DFT results

Mg2SrAs2 (space group P-3m1) was studied in DFT (PBEsol), where its formation enthalpy equals -0.96 eV/atom. Ru3Ta2Y (space group P4/mmm) was studied in optB88-vdW, where its density of states N(E) averaged over approximately E_F ± 0.2 eV equals 0.729 states/eV per atom. Within HSE06 hybrid DFT, CdZnBeTe3 (space group Cc) is found to have a lowest ω_opt(Γ) (< 0 if imaginary) of 43.20 cm^-1. Within r2SCAN meta-GGA, Bi2Sc6PS3 (space group C2/m) is found to have a volume per atom of 20.9 A^3/atom. Within HSE06 hybrid DFT, Ni2CaGe2 (space group I4/mmm) (remark: doubtful: it includes the strain energy of another functional's geometry) is found to have a formation enthalpy of -0.52 eV/atom. Within HSE06 hybrid DFT, NbVZrN3 (space group P3m1) is found to have a C33 of 472.4 GPa, a C44 of 202.0 GPa, a Voigt-Reuss-Hill Poisson ratio ν_VRH of 0.306, a longitudinal acoustic velocity (polycrystalline average) of 8.130 km/s, a transverse elastic wave velocity in the polycrystal of 4.301 km/s and a θ_D^el of 658.9 K. ZrSnPt3Se10 (space group P3m1) was studied in rVV10 (remark: without LO-TO splitting), where its highest optical phonon frequency at Γ equals 241 cm^-1. Al2In3As5 (space group I-4m2) was studied in DFT (PBEsol), where its lowest ω_opt(Γ) (< 0 if imaginary) equals 43.98 cm^-1, its mean κ_lat (T = 300 K) equals 13.02 W m-1 K-1, its basal-plane (⊥ c) lattice thermal conductivity at T = 300 K equals 15.27 W m-1 K-1 and its κ_l,avg (300 K, no isotope scattering) equals 13.03 W m-1 K-1. SrGa3Al (space group I4mm) was studied in DFT (PBEsol), where its formation enthalpy equals -0.39 eV/atom. Within r2SCAN meta-GGA, Ga2S2Se (space group I41md) is found to have a formation enthalpy of -0.79 eV/atom. Within PET-MAD-S 1.6 (machine-learned potential), InSc2N3 (space group Immm) (biaxial ε_∥ = -0.8%, (010) plane) is found to have an energy difference ΔE with respect to the unstrained lattice of 1.734 meV/atom and a mean in-plane normal stress in the tension-positive convention of -3.074 GPa. CrCaBr5Cl (space group P1) was studied in HSE06 hybrid DFT, where its computed E_gap equals 0.57 eV. Within PET-OMAD-S (machine-learned potential), GaTa3C (space group Cmcm) is found to have a volume per atom of 14.4 A^3/atom. Hf2MoPd (space group Fm-3m) was studied in SCAN, where its formation enthalpy equals -0.50 eV/atom. Within PET-OMat-S+D3(BJ) (machine-learned potential), CuYSSe (space group P3m1) is found to have a formation enthalpy of -1.36 eV/atom. Within r2SCAN meta-GGA, BiAuSr2O6 (space group C2/m) (biaxial ε_∥ = +0.8%, (010) plane) is found to have a volume per atom of 15.3 A^3/atom. TiTaSb (space group I4/mmm) was studied in DFT-LDA, where its density of states N(E) averaged over approximately E_F ± 0.2 eV equals 0.619 states/eV per atom. WRuN2 (space group P3m1) was studied in PET-MAD-S 1.6 (machine-learned potential) (remark: doubtful: it relaxed to a cell whose proportions differ from the given one's by over 8%), where its formation enthalpy equals -0.01 eV/atom. Li2Ni3Ba (space group P6/mmm) was studied in MACE-MPA-0 (machine-learned potential), where its lowest ω_opt(Γ) (< 0 if imaginary) equals 18.86 cm^-1. BaCaCO3F2 (space group P63/mmc) was studied in r2SCAN meta-GGA, where its hole conductivity effective mass (directional harmonic mean) equals 1.338 mₑ. CaPdAuZn (space group R3m) was studied in r2SCAN meta-GGA, where its mass density equals 8.298 g/cm^3, its mean nearest-neighbour distance equals 2.701 Å, its unit-cell parameter a equals 4.429 Å, its c-axis lattice parameter equals 14.45 Å and its Au-site bond length averaged over the 10 nearest neighbours equals 2.879 Å. Within DFT (PBEsol), RuTa (space group Pnma) is found to have a formation enthalpy of -0.23 eV/atom. Within DFT-LDA, Al2Mo3V3C4 (space group P3m1) (remark: doubtful: it includes the strain energy of another functional's geometry) is found to have a formation enthalpy of -0.33 eV/atom. Within r2SCAN meta-GGA, BeCsBrCl2 (space group Cc) (ε_[100] = -1.2%, uniaxial) (remark: without LO-TO splitting) is found to have a highest optical phonon frequency at Γ of 605 cm^-1.